Calculations on the etch step (*Si)SiI3 + I(g) → *Si• + SiI4(g) (I• breaking the last Si-Si back bond; once the site has reacted with 2 HI) on Si(100)-(2×1) slab fully H-capped at the dimers, one H per dimer atom (1.18 nm² cell) with rev-vdW-DF2//r2SCAN+rVV10 (remark: not checked against measurements; its electronic state is in doubt; other bonds change too; without the halogen atom's spin-orbit coupling) yield a ΔE_rxn (separated reactants → adsorbed products, before desorption) of -1.41 eV.
Calculations on the reaction WF6 → WF5* + F* at a full inhibitor layer of acetic acid (bound by AcOH + OH* → C2H3O2* + H2O; 3.4 per nm²) on a-SiO2 slab with 4.1 surface OH per nm² (1.45 nm² cell) with rev-vdW-DF2//r2SCAN+rVV10 (remark: not checked against measurements; one patch of a glass that a learned potential made; other bonds change too; the slab has a lower form) yield a ΔE_rxn (separated reactants → adsorbed products) of -0.04 eV.